First-principles data

Within HSE06 ΔSCF on r²SCAN geometries, a Ga atom (neighbours O at 1.83, 1.84 and 1.85 Å; H at 1.65 Å; nearest metal Zn at 3.05 Å; 1.65 Å from the defect) at an O vacancy holding one H (charge -1; as H on metal; the missing O was bonded to 1 In and 2 Ga; nearest metals Ga at 1.9 Å, Ga at 1.9 Å, Zn at 3.0 Å, Ga at 3.1 Å and Ga at 3.2 Å) in non-crystalline In–Ga–Zn oxide with [In]:[Ga]:[Zn] = 1:2:1 (remark: not checked against measurements; a learned potential made the glass; it may ionize in a larger cell; metals trap two of the electrons, and in HSE06 such forms are almost never as stable as charge +1; includes a lasting rearrangement of the glass; without the cell's charged background, about 0.2 eV higher per unit of positive charge) is found to have a Ga 2p BE shift vs. mean Ga BE of the defect-free film of -0.22 eV.
Within r²SCAN ΔSCF, a Ga atom (with a share of the trapped electrons; neighbours O at 1.89, 1.91 and 1.95 Å; nearest metal Ga at 2.47 Å; 4.14 Å from the defect) at interstitial H (charge -1; as a hydroxyl; nearest metals Ga at 2.5 Å, Ga at 2.7 Å, Ga at 3.1 Å, Ga at 3.3 Å and Ga at 3.3 Å) in amorphous Ga-Zn-O with Ga:Zn = 2:1 (remark: not checked against measurements; a learned potential made the glass; metals trap two of the electrons; includes a lasting rearrangement of the glass; without the cell's charged background, about 0.2 eV higher per unit of positive charge) is found to have a Ga 2p BE shift vs. mean Ga BE of the defect-free film of -0.03 eV.